Calculated properties

scheelite zirconium germanate(101) surface, O-terminated, with Ge, O and O beneath, from the bulk band edges | HSE06 hybrid DFT | E_vac − E_CBM: 3.26 eV
Al8O5(BO4)(BO3)3 (C2/m), (100) surface, ending in O (out of 3 O) over O (out of AlO5), half a plane of Al, O, AlO4 (out of AlO5), 2 O (out of 3 O) and B, from the bulk band edges | r2SCAN meta-GGA | E_vac − E_CBM: 3.83 eV
mullite-type Al5BO9(010) surface, Al-terminated, with half a layer of O, B, half a layer of O and 2 Al beneath, from the bulk band edges | HSE06 hybrid DFT | E_vac − E_CBM: 2.40 eV
CuGaSeTe(11-1) surface (Cc), Se-terminated, with Ga beneath, from the bulk band edges | HSE06 hybrid DFT | E_vac − E_CBM: 4.08 eV
La2Zr2O7 (lanthanum zirconate) (C2/m), (111) facet, O-terminated, with O and La beneath, from the bulk band edges | r2SCAN meta-GGA | E_vac − E_CBM: 1.32 eV
C6H8Cl2O4Pb2(011) surface (P2_1/c), Cl-terminated, with Cl, half a layer of Pb, H, HO, H5O, C, PbH, C3O, C, CO and Cl beneath, from the bulk band edges | r2SCAN+rVV10 | E_vac − E_CBM: 3.19 eV
Ge3O8Zn2(210) surface (P4_332), terminated by O (out of 4 O), with O, half a layer of Zn, Ge2O3, 3 O (out of 4 O) and 2 Zn beneath, from the bulk band edges | r2SCAN meta-GGA | E_vac − E_CBM: 4.79 eV
As2Ca4S(100) surface (I-42d), terminated by half a layer of Ca, with As beneath, from the bulk band edges | HSE06 hybrid DFT | E_vac − E_CBM: 1.54 eV
Rb2SnTe5(110) surface (I4/mcm), terminated by half a layer of Rb, with Te beneath, from the bulk band edges | HSE06 hybrid DFT | E_vac − E_CBM: 2.32 eV
AsDyTe(101) surface (Pnma), DyTe-terminated, with Te beneath, from the bulk band edges | HSE06 hybrid DFT (remark: 4f levels left out) | E_vac − E_CBM: 3.78 eV
CaO5Te2(100) surface (P2_1/c), O-terminated, with Te beneath, from the bulk band edges | r2SCAN meta-GGA | E_vac − E_CBM: 3.15 eV
β-AlCaF6Na(10-10) surface, F-terminated, with F, F and Na beneath, from the bulk band edges | r2SCAN meta-GGA | E_vac − E_CBM: 1.78 eV
NaCuF3 (sodium copper trifluoride) (P2_1/c), (001) facet, Na-terminated, with F beneath, from the bulk band edges | HSE06 hybrid DFT | E_vac − E_CBM: 2.80 eV
Mn3Fe4V6O24 (P-1), (001) surface, ending in half a plane of O over Fe, from the bulk band edges | HSE06 hybrid DFT | E_vac − E_CBM: 4.71 eV
GaMoF6 (R-3), (01-12) surface, ending in F over 2 F, from the bulk band edges | r2SCAN+U | E_vac − E_CBM: 4.53 eV
scheelite-type hafnium germanate(001) surface, terminated by 2 O, with HfGe beneath, from the bulk band edges | r2SCAN meta-GGA | E_vac − E_CBM: 3.06 eV